DFT results

PBEsol on HSE06 geometries predicts that C on O's site next to Y on Zr's site in HfZrO4 (Pc) (polar orthorhombic phase, Hf and Zr in alternate (001) planes, charge 0, spin 1/2, on the O site with 2 Hf and 1 Zr at a mean 2.11 Å, about C1 symmetry, nucleus: Zr with 7 O at 2.00 to 2.27 Å and 1 C at 2.73 Å, 2.73 Å from the atom with the most spin) (remark: this charge is never the stable one) has a ⁹¹Zr nuclear quadrupole coupling constant (NQCC) of 28.5 MHz and a Voronoi spin population of the atom of 0.016 electrons.
r2SCAN on HSE06 geometries predicts that a Nb substitutional on Zr next to a vacancy on the O sublattice in monoclinic ZrO2 (P2_1/c) (charge -2, spin 1/2, on the O site with 4 Zr at a mean 2.21 Å, about C1 symmetry, nucleus: Zr with 6 O at 2.08 to 2.26 Å, 3.2 Å from the atom with the most spin) (remark: not checked against measurements) has a ⁹¹Zr nuclear quadrupole coupling constant (NQCC) of -30.0 MHz.